First-principles data

Task: estimate the PET-OMAD-S (machine-learned potential) result for a neutral N interstitial in Ta8Mo in I4/mmm (27-atom cell, from the pure elements).
Answer: E$_f$ -2.8 eV

Q: What does MS-B86bl give for a neutral Si self-interstitial (Si$_{\mathrm{i}}$) in Ge$_7$Si$_5$ in Pm, No. 6 (24-atom host supercell, Ge-rich regime) (remark: doubtful: it includes the strain energy of another functional's geometry)?
A: The E$_f$ is 3.9 eV.

Task: estimate the PBEsol result for a neutral missing Si atom (VSi) (next to 2 C) in Si$_3$C in Cmcm, No. 63 (32-atom host supercell, C-rich regime).
Answer: E$_f$ 3.3 eV

Task: estimate the r²SCAN+rVV10 result for neutral Li on the Ti site (LiTi) in O3-LiTiS$_2$ (52-atom simulation cell, with respect to the elemental phases).
Answer: E$_f$ 0.7 eV

Q: What does r2SCAN give for a neutral missing Nb atom (VNb) in K$_2$NbSnO$_6$ in Fm$\bar{3}$m, No. 225 (40-atom simulation cell, with respect to the elemental phases)?
A: The E$_f$ is 21.1 eV.

Q: What does PET-OMat-S (machine-learned potential) give for a neutral missing Hf atom (VHf) (6-fold site) in Hf$_5$AlSn$_2$ in C2/c, No. 15 (32-atom simulation cell, with respect to the elemental phases)?
A: The E$_f$ is 1.5 eV.

Q: What does MS1 give for a neutral missing Zr atom (VZr) in MgZrPdCu in F$\bar{4}$3m, No. 216 (32-atom simulation cell, with respect to the elemental phases) (remark: doubtful: it includes the strain energy of another functional's geometry)?
A: The E$_f$ is 2.9 eV.

Task: estimate the PET-OMAD-S (machine-learned potential) result for a neutral Si vacancy in SrCaZn2Si2 in P-3m1 (24-atom cell, from the pure elements).
Answer: E$_f$ 2.0 eV

Q: What does rVV10 give for a neutral S-on-Te antisite (next to 3 Bi) in Ge2Bi2STe4 in R3m (36-atom cell, from the pure elements)?
A: The E$_f$ is -0.3 eV.

Task: estimate the HSE06 result for neutral S on the Bi site (SBi) in ScBi$_2$S$_4$Br in C2/m, No. 12 (48-atom simulation cell, with respect to the elemental phases).
Answer: E$_f$ 3.1 eV

Task: estimate the PBEsol result for a neutral In vacancy in GdCu4In in F-43m (24-atom cell, from the pure elements).
Answer: E$_f$ 2.1 eV

Task: estimate the HSE06 result for a neutral N self-interstitial (N$_{\mathrm{i}}$) in TiHf$_5$C$_5$N in P2/m, No. 10 (24-atom simulation cell, with respect to the elemental phases) (remark: doubtful: it includes the strain energy of another functional's geometry).
Answer: E$_f$ 3.4 eV

Q: What does SevenNet-0 (machine-learned potential) give for neutral Sn on the Se site (SnSe) in HfSnSe$_2$Te$_2$ in P$\bar{3}$m1, No. 164 (24-atom simulation cell, with respect to the elemental phases) (remark: doubtful: it includes the strain energy of another functional's geometry)?
A: The E$_f$ is 0.9 eV.

Task: estimate the HSE06 result for a neutral missing Ga atom (VGa) (next to 5 Ga) in BaPdGa$_6$ in P4/mmm, No. 123 (32-atom simulation cell, with respect to the elemental phases) (remark: doubtful: it includes the strain energy of another functional's geometry).
Answer: E$_f$ 1.5 eV

Task: estimate the PET-OMAD-S (machine-learned potential) result for neutral Zn on the C site (ZnC) in Nb$_4$ZnAlC$_2$ in P$\bar{6}$m2, No. 187 (32-atom simulation cell, with respect to the elemental phases).
Answer: E$_f$ 5.3 eV

Task: estimate the PBEsol result for neutral Cu on the Y site (CuY) (12-fold site) in Y$_5$AgCu$_2$ in I4/mcm, No. 140 (32-atom simulation cell, with respect to the elemental phases).
Answer: E$_f$ 0.9 eV

Q: What does PBEsol give for a neutral Cd vacancy (next to 2 Se and 2 Te) in Cd8SSe2Te5 in Pmm2 (32-atom cell, from the pure elements)?
A: The E$_f$ is 2.6 eV.

Task: estimate the HSE06 result for a neutral missing Ag atom (VAg) in Mg$_2$AuAg in P4/mmm, No. 123 (32-atom simulation cell, with respect to the elemental phases) (remark: doubtful: it includes the strain energy of another functional's geometry).
Answer: E$_f$ 0.5 eV

Q: What does MACE-MPA-0 (machine-learned potential) give for a neutral Al self-interstitial (Al$_{\mathrm{i}}$) in La$_2$ScAlO$_6$ in R3, No. 146 (30-atom simulation cell, with respect to the elemental phases)?
A: The E$_f$ is 1.8 eV.

Task: estimate the PBEsol result for a neutral missing Ca atom (VCa) in KCaBr$_3$ in R$\bar{3}$, No. 148 (30-atom simulation cell, with respect to the elemental phases).
Answer: E$_f$ 8.6 eV

Q: What does HSE06 give for neutral As on the Cu site (AsCu) in CuIn$_3$As$_2$Se$_2$ in P$\bar{4}$m2, No. 115 (32-atom simulation cell, with respect to the elemental phases) (remark: doubtful: it includes the strain energy of another functional's geometry)?
A: The E$_f$ is 3.8 eV.

Task: estimate the r²SCAN+rVV10 result for neutral interstitial Li (Li$_{\mathrm{i}}$) in ZrPtSe$_4$ in C2/m, No. 12 (36-atom simulation cell, with respect to the elemental phases).
Answer: E$_f$ -1.5 eV

Q: What does MACE-MPA-0 (machine-learned potential) give for a neutral missing La atom (VLa) in La$_3$CrAlS$_7$ in P6$_3$, No. 173 (24-atom simulation cell, with respect to the elemental phases)?
A: The E$_f$ is 5.0 eV.

Q: What does r²SCAN+D3(BJ)-ATM give for a neutral missing Rb atom (VRb) (next to 1 Au and 5 Br) in Rb$_4$AuBr$_3$ in Cmmm, No. 65 (32-atom simulation cell, with respect to the elemental phases) (remark: doubtful: it includes the strain energy of another functional's geometry)?
A: The E$_f$ is 4.6 eV.